First-principles data

| crystal | space group | system | method | remark | transverse orbital magnetoresistance Δρ/ρ at Bλ = 100 T nm (averaged over three axes) [%] | transverse orbital magnetoresistance Δρ/ρ at Bλ = 1000 T nm (averaged over three axes) [%] | orbital LMR at B × MFP = 100 T nm (mean of three axes) [%] | orbital LMR at B × MFP = 1000 T nm (mean of three axes) [%] |
|---|---|---|---|---|---|---|---|---|
| La-Sn compound La2Sn5 | Cmmm | at the r2SCAN equilibrium geometry, lattice constants ordered a < c < b | HSE06 + Boltzmann transport with a constant mean free path | not checked against measurements | 11 | 190 | 5.8 | 50 |
| zirconium vanadium phosphide ZrVP | Pnma | r²SCAN geometry, b < a < c setting | r2SCAN + Boltzmann transport with a constant mean free path | not checked against measurements | 3.5 | 99 | 1.4 | 29 |
| L12 Zr3Al | - | r2SCAN-relaxed structure | r2SCAN with spin–orbit coupling + Boltzmann transport with a constant mean free path | not checked against measurements | 1.5 | 33 | 0.82 | 10 |
| FeB-type HfSi | - | r2SCAN-relaxed structure, b < c < a | LAK + Boltzmann transport with a constant mean free path | not checked against measurements | 4.5 | 140 | 2.0 | 37 |
| lanthanum aluminum carbide La3AlC | Pm-3m | r2SCAN-relaxed structure | r2SCAN + Boltzmann transport with a constant mean free path | not checked against measurements | 4.9 | 92 | 2.6 | 22 |
| Pt-In compound PtIn | C2/m | r2SCAN-relaxed structure, b < c < a | LAK + Boltzmann transport with a constant mean free path | not checked against measurements | 2.4 | 55 | 1.4 | 29 |
| CaGa2 | P63/mmc | r2SCAN structure | PBEsol + Boltzmann transport with a constant mean free path | not checked against measurements | 2.2 | 81 | 0.43 | 7.5 |
| iridium telluride IrTe2 | C2 | r²SCAN geometry, b < a < c setting | r2SCAN + Boltzmann transport with a constant mean free path | not checked against measurements; without dispersion, so weakly bound layers or chains may lie too far apart | 3.8 | 150 | 2.4 | 39 |
| scandium osmium carbide Sc3OsC4 | C2/m | r2SCAN-relaxed structure, b < c < a | LAK + Boltzmann transport with a constant mean free path | not checked against measurements | 2.1 | 56 | 1.2 | 21 |
| Ir-In compound IrIn3 | P42/mnm | r2SCAN-relaxed structure | HSE06 + Boltzmann transport with a constant mean free path | not checked against measurements | 3.1 | 100 | 2.3 | 48 |
| TaBe12 | I4/mmm | r2SCAN structure | r2SCAN + Boltzmann transport with a constant mean free path | not checked against measurements | 2.5 | 49 | 1.2 | 26 |
| platinum copper boride Pt9Cu3B5 | P-62m | r2SCAN-relaxed structure | r2SCAN with spin–orbit coupling + Boltzmann transport with a constant mean free path | not checked against measurements | 1.7 | 61 | 0.68 | 23 |
| zirconium oxide Zr3O | R-3c | r2SCAN-relaxed structure | r2SCAN with spin–orbit coupling + Boltzmann transport with a constant mean free path | not checked against measurements | 2.5 | 71 | 0.96 | 13 |
| La4B2CI5 | C2/m | r2SCAN-relaxed structure, b < c < a | r2SCAN with spin–orbit coupling + Boltzmann transport with a constant mean free path | not checked against measurements; without dispersion, so weakly bound layers or chains may lie too far apart | 1.6 | 130 | 0.98 | 42 |
| Zr2TlC MAX phase | - | r2SCAN-relaxed structure | PBEsol + Boltzmann transport with a constant mean free path | not checked against measurements | 2.0 | 44 | 0.41 | 6.5 |
| Lu-Os compound LuOs2 | P63/mmc | r2SCAN-relaxed structure | LAK + Boltzmann transport with a constant mean free path | not checked against measurements | 1.7 | 45 | 0.65 | 14 |
| Ba3Pb5 | Cmcm | r2SCAN structure, axes b < a < c | r2SCAN with spin–orbit coupling + Boltzmann transport with a constant mean free path | not checked against measurements | 3.0 | 92 | 1.2 | 25 |
| CaNi2Si | P63/mmc | r2SCAN structure | HSE06 + Boltzmann transport with a constant mean free path | not checked against measurements | 1.7 | 22 | 0.92 | 9.7 |
| hR6-CaSi2 | - | r2SCAN-relaxed structure | HSE06 + Boltzmann transport with a constant mean free path | not checked against measurements | 0.56 | 31 | 0.12 | 3.1 |
| RbTe2O6 | Fd-3m | r2SCAN-relaxed structure | PBEsol + Boltzmann transport with a constant mean free path | not checked against measurements | 7.8 | 270 | 1.1 | 12 |
| zirconium nickel silicide Zr2Ni3Si4 | Cmce | at the r2SCAN equilibrium geometry, lattice constants ordered a < c < b | r2SCAN with spin–orbit coupling + Boltzmann transport with a constant mean free path | not checked against measurements | 1.9 | 53 | 0.72 | 17 |
| Ba-Zn-Sn compound BaZnSn | P63/mmc | r2SCAN-relaxed structure | LAK + Boltzmann transport with a constant mean free path | not checked against measurements | 1.5 | 99 | 0.10 | 2.8 |
| Sr-In compound SrIn | Fdd2 | structure optimized with r2SCAN, axes chosen so that b > a > c | LAK + Boltzmann transport with a constant mean free path | not checked against measurements; its Fermi surface is small, so slight doping could change this greatly | 4.0 | 140 | 1.4 | 23 |
| magnesium aluminum silicide MgAlSi | Pnma | r²SCAN geometry, b < a < c setting | r2SCAN + Boltzmann transport with a constant mean free path | not checked against measurements | 2.7 | 57 | 1.4 | 28 |